formula; case; theory; remark; core-level Ge 3d5/2 binding-energy shift (relative to Ge bonded to 4 H in gaseous GeH4) [eV]
clean (001) face of HfO2 in the monoclinic phase; Ge atom (bonded to 4 H) of intact adsorbed GeH4, coverage = 0.95/nm2; HSE06 ΔSCF on r2SCAN+rVV10 geometries; "not checked against measurements; the surface is metastable, as it has a lower form; a 3p hole stands in for the 3d one; at best metastable, as a reacted form is lower"; -0.10